r2SCAN+U predicts that SrCaMnF6 in P312 has an absolute value of eQV_zz/h at the calcium nucleus of 0.976 MHz, a highest nuclear quadrupole resonance frequency of calcium of 0.209 MHz, an electric field gradient V_zz at Mn of 1.14 ×10²¹ V/m², a η of the EFG at Mn of 0.00, an absolute value of eQV_zz/h at the manganese nucleus of 9.12 MHz and a highest nuclear quadrupole resonance frequency of manganese of 2.74 MHz. HSE06 predicts that VHSeS in R3m, no. 160 has a computed energy band gap of 1.41 eV. HSE06 gives RbLiPbCl4 in P2_1/m, no. 11 a computed energy band gap of 4.98 eV. r2SCAN gives Zr6O in P-31m, no. 162 a 4d orbital population per Zr atom (occupied states) of 3.0, a DOS-weighted average of E − E_F over occupied Zr 4d states of -1.45 eV, a 2p orbital population per O atom (occupied states) of 4.8 and a DOS-weighted average of E − E_F over occupied O 2p states of -6.94 eV. r2SCAN predicts that Na2In2(HPO4)4·H2O in P-1, no. 2 has an average Bader charge of Na of 0.91 e, an average Bader charge of In of 2.14 e, an average Bader charge of H of 0.65 e, an average Bader charge of P of 3.89 e and an average Bader charge of O of -1.50 e. r2SCAN gives cesium scandium molybdate in P-3m1, no. 164 a bulk elastic modulus of 30 GPa. r2SCAN gives ErU2O2S3 in I4/mmm, no. 139 a μ_O (excl. 4f moments) of -0.04 μB. r2SCAN predicts that Mg4IrAu3 in P4/mmm has an imaginary part of the interband dielectric function at 3 eV of 6.1 and an imaginary part of the interband dielectric function at 5 eV of 3.0. r2SCAN gives FeCoRhPt in I-4m2, no. 119 an imaginary part of the interband dielectric function at 0.5 eV of 31, an imaginary part of the interband dielectric function at 0.75 eV of 41, an imaginary part of the interband dielectric function at 1 eV of 37, an imaginary part of the interband dielectric function at 1.25 eV of 29, an imaginary part of the interband dielectric function at 1.5 eV of 28 and an imaginary part of the interband dielectric function at 2 eV of 30. r2SCAN predicts that RuIrCuSi in F-43m has a shear modulus μ of 116 GPa, a Young's modulus E of 306 GPa, a Poisson's ratio ν of 0.32, a crystallographic density D_x of 12.7 g/cc, a bulk modulus of 277 GPa and an elastic anisotropy index Aᵁ of 0.06. r2SCAN predicts that Ca2Ga5Ge in Cmcm, no. 63 has a reflectivity at 450 nm of 61 %, a reflectivity at 550 nm of 59 %, a reflectivity at 633 nm of 58 % and a reflectivity at 650 nm of 58 %. r2SCAN predicts that Y5Ru2Au in I4/mcm, no. 140 has a heat of formation of -0.48 eV atom⁻¹. r2SCAN+rVV10 predicts that tungsten diselenide in C2/m, no. 12 has a reflectivity at 450 nm of 34 %, a reflectivity at 550 nm of 32 %, a reflectivity at 633 nm of 33 % and a reflectivity at 650 nm of 32 %. r2SCAN predicts that YMgGa4 in P-6m2, no. 187 has a ħω_p (intraband, unscreened) of 4.79 eV, a lowest bare plasma energy over all polarisations of 2.49 eV, a lowest plasmon frequency of 14.01 eV, a Q_LSP (−ε′/ε″) at 633 nm of 0.34, a solar absorptance of an opaque sample of 31 % and a daylight transmittance of a 10 nm film of 14 %. r2SCAN+rVV10 gives Na4Ba3P4 in Immm, no. 71 an electron effective mass along the b axis of 0.27 m₀, an electron effective mass along [100] of 0.58 m₀ and an electron m* (∥ c) of 36 m₀. r2SCAN predicts that Mg3RhAg2 in P-3m1, no. 164 has a real permittivity ε′ at 633 nm of -10 and an imaginary part of the relative permittivity at 633 nm of 9.6.